Calculated properties

Compound  Symmetry  Case  Functional  Remark  Result
amorphous InGaZnO4 of low density (5.24 g/cm³)  -  O atom (bonded to 2 In and 1 Ga at 1.89 to 2.22 Å), defect-free, quenched sample 1  r2SCAN with semicore states  such values missed their lab check; a learned potential made the glass  ¹⁷O QCC (C_Q) 5.33 MHz
amorphous SiO2 with 4.1 OH per nm²  -  band of the antisymmetric C-H stretch of CH2 bonded to C and N (2 modes per cell) at the reacting site before the step O-H* + O-Hf(NEtMe)3* → (O)2Hf(NEtMe)2* + HNEtMe (earlier: Hf(NEtMe)4 binds at O-H and loses NEtMe as HNEtMe), 1.5 nm² cell  DFT-PBEsol  one small patch, and a learned potential made the glass  average length of the bonds undergoing the stretching vibration 1.112 Å
PtAl  No. 198  unsupported 0.56-nm-thick nanosheet with (111) faces, made, 8 atomic layers, unlike faces with the top one Pt-terminated and cut 0.87 Å above the next Al layer  DFT-r2SCAN  this method missed its lab check on elements' work functions  average work function of the top and bottom surfaces 4.76 eV
LuNiSn₄  No. 65  r2SCAN structure, axes a < c < b  PBEsol + Boltzmann transport with a constant relaxation time  the same calculation in r2SCAN missed its lab check on Hall coefficients for a constant mean free path; a component's sign depends on the scattering that is assumed; so anisotropic that a polycrystal's value can lie far from the mean  ordinary low-field Hall coefficient RH for B ∥ a at 295 K (negative for electrons) 7.63 ×10⁻¹⁰ m³/C; low-field ordinary Hall constant at 295 K for a field applied along the b direction (positive if hole-like) -0.350 ×10⁻¹⁰ m³/C; low-field ordinary RH (295 K, H ∥ c) 5.66 ×10⁻¹⁰ m³/C; orientationally averaged weak-field ordinary Hall coefficient at 295 K 4.31 ×10⁻¹⁰ m³/C
gaseous Cr(CO)3⁻  -  sextet, anion of: tricarbonylchromium  ωB97X-D3(BJ)  a ground state's spin is unsure  energy of zero-point vibrations 0.603 eV; smallest harmonic wavenumber 35 cm-1; highest vibrational frequency in the harmonic approximation 1989 cm-1
Cu(111) without adsorbates  -  one impact of a neutral 5 eV F atom, incident along the normal, aimed at a point 0.1 Å from the highest Cu atom, on a line that passes 0.10 Å from Cu at the top and 1.36 Å from Cu 2.1 Å below the top, slab at 0 K, depths below the host's highest atom, negative above it  r2SCAN molecular dynamics  the total energy wasn't well conserved; one trajectory, not a mean  kinetic energy of the projectile at t = 1.1 fs 6.91 eV; kinetic energy of the projectile at t = 8.4 fs 8.10 eV; kinetic energy of the projectile at t = 15.2 fs 7.16 eV; kinetic energy of the projectile at t = 20.1 fs 0.25 eV; kinetic energy of the projectile at t = 29.2 fs 3.28 eV; kinetic energy of the projectile at t = 40.9 fs 2.40 eV
clean (0001) facet of Ru  -  reaction Ta(NMe2)5 → Ta(NMe2)4* + NMe2* (Ta(NMe2)5 = pentakis(dimethylamido)tantalum) at a full inhibitor layer of (dimethylamino)trimethylsilane (bound by SiMe3(NMe2) → SiC5H14N* + ½ H2; 1.9 per nm²), less one molecule per cell,, 1.57 nm² cell, gas at 10 Pa  transition-state theory on rev-vdW-DF2//r2SCAN+rVV10  not checked against measurements; an unconfirmed saddle; the product can fall back, so it assumes a further step that takes 1 s; with estimated vibrations  log10 of net reaction events per site per second at 150 °C, disregarding competing reactions -10.9; log10 of net reaction events per site per second at 250 °C, disregarding competing reactions -12.5; log10 of net reaction events per site per second at 350 °C, disregarding competing reactions -13.5
hydroxylated m-HfO₂(001) surface at a bridging OH coverage of 7.6 nm⁻²  -  band of the antisymmetric C-H stretch of CH3 bonded to Si (6 modes per cell) at the reacting site after the step O-H* + SiMe3(NMe2) → O-SiMe3* + HNMe2, 1.1 nm² cell  rev-vdW-DF2  not checked against measurements; the product may have lower forms  infrared intensity I⊥ (per cell, field perpendicular to the surface plane) 21 km/mol
a-Al₂O₃ (7.2 OH/nm²)  -  isopropoxodimethylaluminium adsorbed on a full inhibitor layer of acetic acid (bound by AcOH + OH* → C2H3O2* + H2O; 5.4 per nm²), 1.11 nm² cell, gas at 10 Pa  transition-state theory on HSE06-D3(BJ)//r2SCAN+rVV10  not checked against measurements; one patch of a glass that a learned potential made; the reference layer relaxed to a lower form; the slab has a lower form; with estimated vibrations  common logarithm of the fraction of sites occupied by the intact molecule at equilibrium at 250 °C, disregarding reactions -5.3
aqueous cleavage of the In-O bond of In(OH)2(H2O)-OGa(OH)2(H2O) (a cluster model of an oxide of In, Ga, Zn or Sn, such as IGZO or ITO) by H2O2 (keeping its O-O bond)  -  3 further explicit waters, etchant at 1 mol/L, a path on which the metal first binds the new group  LC-ωPBE-D3(BJ)/SMD//B3LYP-D4  this method missed its lab check; the change with temperature is unreliable; the metal has fewer neighbors than in many solids, so may react far more easily than its film; the metal may hold too few waters; ωB97M-V's barriers on metals are below measured ones; forms with a further bridge, which can be much lower, were left out  log10 of the Eyring rate constant per bond (s⁻¹) at 80 °C and 1 M etchant 6.7
diamond cubic Si  Fd-3m  B on Si's site next to interstitial C, in its lowest form at each charge  DD-r2SCAN  -  V_rel (q = +1, EF = VBM) -3.6 Å^3; defect relaxation volume in charge state +1 at EF = E_CBM -6.3 Å^3; slope of defect formation energy vs. (001) biaxial tensile strain, charge state +1, Fermi level at VBM 28 meV/%; strain sensitivity of the defect formation energy under [110] uniaxial tensile stress, signed minimum over orientations (q = +1, Fermi level at VBM) -45 meV/%; formation energy change per unit tensile strain under [110] uniaxial stress, highest value over orientations, q = +1, EF at the valence band maximum 72 meV/%
single chlorine atom substituted into the molybdenum lattice 2.5 Å beneath the (111) face  -  -  rev-vdW-DF2  -  height h of Cl above the top atoms of the bare surface -2.44 Å; Cl displacement from the ideal lattice site 0.44 Å; shortest Cl–Mo distance 2.33 Å; Cl Bader charge -0.74 e; largest atomic displacement in the host lattice 0.15 Å
aqueous conversion of [Ag(NH2OH)(H2O)3]⁺ (roughly seesaw, singlet, ligand bound by 1 amine N, protonated at O on N) to [Ag(NH2OH)(H2O)2]⁺ (T-shaped, singlet, ligand bound by 1 amine N, protonated at O on N)  -  balanced by liquid water; ligand, in any protonation state: hydroxylamine  LC-ωPBE-D3(BJ)/SMD//B3LYP-D4 with no outer waters  not checked against measurements  standard-state Gibbs free energy change (25 °C) -4.2 kJ mol⁻¹
Pd₅HgSe  No. 123  r2SCAN structure  DFT-PBEsol  -  ballistic conductance per unit area across the (001) plane 0.280 ×10¹⁵ S/m²; ballistic conductance per unit area across the (100) plane 0.260 ×10¹⁵ S/m²; ballistic conductance per unit area across the (110) plane 0.275 ×10¹⁵ S/m²; ballistic conductance per unit area across the (101) plane 0.276 ×10¹⁵ S/m²; ballistic conductance per unit area across the (111) plane 0.275 ×10¹⁵ S/m²
amorphous In-Ga-Zn oxide (In:Ga:Zn = 4:2:3)  -  O atom (bonded to 1 In, 2 Ga and 1 Zn at 1.90 to 2.28 Å), defect-free, quenched sample 1  r2SCAN with semicore states  such values missed their lab check; a learned potential made the glass  ¹⁷O QCC (C_Q) 1.93 MHz